Q: What does DFT-PBE give for In2NP (space group P3m1)?
A: The lowest zone-center optical phonon frequency (negative if imaginary) is 60.77 cm⁻¹.

Task: estimate the DFT-PBEsol result for ruthenium (-3.6% biaxial strain parallel to (11-20)).
Answer: lowest zone-center optical phonon frequency (negative if imaginary) 219.8 cm⁻¹

Task: estimate the PET-OMat-S (machine-learned potential) result for FeCoSc2O6 (space group R3).
Answer: lowest zone-center optical phonon frequency (negative if imaginary) 195.4 cm⁻¹

Q: What does Vashishta (force field) give for coesite (silica) (-4.5% biaxial strain parallel to (001))?
A: The lowest zone-center optical phonon frequency (negative if imaginary) is 72.45 cm⁻¹.